DFT results

- stishovite (O2Si) (P42/mnm, no. 136): TPSS (remark: doubtful: it includes the strain energy of another functional's geometry) total energy with respect to the C2/c structure 124.0 meV per atom